DFT results

Within PBEsol+D3(BJ), CsMg3ZnBiAs2 [Pmm2] is found to have a calculated minimum direct band gap of 0.409 eV.
Within hybrid DFT (HSE06), Ti8Ru3Cu5 [P4mm] is found to have a density of states N(E) averaged over approximately EF ± 0.4 eV of 0.677 states/eV per atom.
Within DFT-PBEsol, TiNiAl6 [C2] (-1.6% uniaxial strain along [100]) is found to have a calculated bandgap energy of 0.00 eV.
Mn2O3 [R-3] (-3% biaxial strain in the (0001) plane) was studied in DFT-PBEsol (remark: without LO-TO splitting), where its highest phonon wavenumber at q = 0 (without LO–TO splitting) equals 674 1/cm.
Within DFT (r2SCAN), CaCu2O3 [Pmmn] (+3% uniaxial strain along [100]) is found to have a cell volume per atom of 12.3 A^3/atom.
Within DFT (r2SCAN), HfO2 [Pca2_1] is found to have a compression modulus of 229 GPa. As measured, HfO2 (PbCl2 type, Pnma) has a bulk modulus of 340 GPa.
Within rSCAN, Sn3Si4C2Ge5 [R3m] (remark: doubtful: it includes the strain energy of another functional's geometry) is found to have a formation energy from the elements of 0.41 eV per atom.
KGdTe2 [R-3m] (+1.5% uniaxial strain along [1-100]) was studied in hybrid DFT (HSE06), where its calculated bandgap energy equals 1.66 eV.
Within mBEEF, PbCdF4 [P4/mmm] (at 15 GPa) is found to have a hole effective mass (harmonic mean over directions) of 2.237 m0.
Within PBEsol+DMFT, Ag2FeGeSe4 [Pmn21] (remark: not the ground state) is found to have a largest long-lived d-shell local moment in the paramagnetic state of 3.798 μ_B and a largest equal-time local magnetic moment of any d shell of 3.855 μ_B.
Within DFT (r2SCAN), CsBrF6 [R-3m] (-1.5% uniaxial strain along [0001]) is found to have an elastic strain energy of 0.393 meV per atom and a σ_uniaxial (tensile > 0) of -0.260 GPa.
IrNi4Ag [P3m1] was studied in DFT-PBEsol, where its formation energy from the elements equals 0.20 eV per atom.
Mg6SnAl [P4/mmm] was studied in DFT (LDA), where its density of states N(E) averaged over approximately EF ± 0.2 eV equals 0.422 states/eV per atom.
Within rev-vdW-DF2, SrPbF6 [R-3] (on the lattice of BaPbF6) is found to have an electron effective mass of 0.69 m0.
Within DFT (r2SCAN), Mn2SbBi [R-3m] (on the lattice of Sc2SbBi) is found to have a polycrystalline P-wave velocity of 2.948 km s⁻¹, a polycrystalline transverse sound velocity of 1.662 km s⁻¹ and a Debye temperature from elastic wave velocities of 185.2 K.
PtPd2Tl [P4/mmm] was studied in hybrid DFT (HSE06), where its calculated bandgap energy equals 0.00 eV.